Computed values

tetragonal Ac3 B6 C3 Ni4 Rh2 (space group I4/mmm, #139) was studied in PBEsol, where its modulus of rigidity equals 72 GPa and its modulus of elasticity in tension equals 191 GPa. tetragonal Fe-Cu-Al compound Fe$_{3}$CuAl$_{4}$ (space group P4/mmm, #123) was studied in r2SCAN, where its maximum magnetic moment on an individual atom equals 2.32 Bohr magnetons, its magnetization equals 0.00 T and its magnitude of the spin polarisation of the Fermi-level density of states equals 0.00 %. Within r2SCAN, orthorhombic O4 Sr5 Te1 (space group Cmmm, #65) is found to have a decomposition energy (negative if stable) of 64 meV per atom. Within r2SCAN, the (10$\bar{1}$2) surface plane of hexagonal LaRuInH$_{2}$ (lanthanum ruthenium indium hydride) (space group P6$_{3}$/mmc, #194) is found to have a workfunction of 3.65 eV. Within r2SCAN+rVV10, orthorhombic Rh-Bi compound Rh$_{3}$Bi$_{14}$ (space group Fddd, #70) is found to have an E$_{f}$ of -0.09 eV atom⁻¹. Within r2SCAN, ZrHS (space group P4/nmm) is found to have a calculated bandgap energy of 0.00 eV. Within r2SCAN+rVV10, the (100) surface of Na4(BH4)3Br (space group I-42m) is found to have a semilocal electron affinity χ = E$_{vac}$ − E$_{C}$ of 0.44 eV and a semilocal ionisation potential IP = E$_{vac}$ − E$_{V}$ of 7.00 eV. Within r2SCAN, a (01$\bar{1}$2)-oriented trigonal N2 O1 Sr1 Zr2 surface (space group P$\bar{3}$m1, #164) is found to have a workfunction of 1.96 eV.